DFT results

1. non-crystalline GeSe, reaction Ge-Se + HCl → Ge-Cl + H-Se of one molecule with one Ge-Se bond, at one 2.41 Å bond picked for a low transition state, with the attacked Ge bonded to 1 Se and 3 Ge, and the leaving Se to 2 Ge at an angle of 113° to the bond, at the transition state: r²SCAN+rVV10 (remark: a learned potential made the glass; the attacked bond doesn't fully break) Bader charge on Ge at the site of attack 0.48 e, Bader effective charge of the departing Se atom -0.34 e, net atomic charge of the molecule's Cl from Bader analysis -0.65 e, Bader charge of the transferred hydrogen 0.11 e
2. amorphous GeS2, reaction Ge-S + H2S → Ge-SH + H-S of one molecule with one Ge-S bond, at one 2.15 Å bond picked for a low transition state, with the attacked Ge bonded to 3 S, and the leaving S to 2 Ge at an angle of 105° to the bond, in the product: r²SCAN+rVV10 (remark: a learned potential made the glass; the attacked bond doesn't fully break) Bader charge on Ge at the site of attack 1.38 e, Bader effective charge of the departing S atom -0.35 e, net atomic charge of the molecule's S from Bader analysis -0.44 e, Bader charge of the transferred hydrogen 0.11 e